Simulation summary

Crystal; Symmetry; System; Functional; Remark; Result
NaLi₂Ga₂O₃(BO₃); Cmc2₁; (010) surface; r²SCAN+rVV10; -; "semilocal ionisation energy 5.01 eV; semilocal electron affinity 1.98 eV"
TiFeCoAl; F-43m; (110) surface, atoms: as cut; r²SCAN+rVV10; -; "semilocal ionisation energy 4.91 eV; semilocal electron affinity 4.47 eV"
M-dysprosium orthotantalate; -; (010) surface, atoms: as cut, against: InP; r2SCAN; 4f levels left out; "semilocal ionisation energy 7.77 eV; semilocal electron affinity 3.14 eV; barrier for electrons from InP without a hybrid 1.19 eV; barrier for holes from InP without a hybrid 2.41 eV; limiting barrier from InP without a hybrid 1.19 eV"
NbO(AsO4); P4/n; (001) surface; r²SCAN+rVV10; -; "semilocal ionisation energy 9.56 eV; semilocal electron affinity 5.95 eV"